When the Dy-Pd-Ga compound Dy4PdGa12 [Im-3m] is calculated with r2SCAN, the reflectance at 450 nm is 65 %, the reflectance at 550 nm is 61 %, the reflectance at 633 nm is 62 % and the reflectance at 650 nm is 62 %. When La2Au3Zn4Ge [P-4m2] is calculated with r2SCAN, the reflectance at 450 nm is 55 %, the reflectance at 550 nm is 60 %, the reflectance at 633 nm is 62 % and the reflectance at 650 nm is 64 %.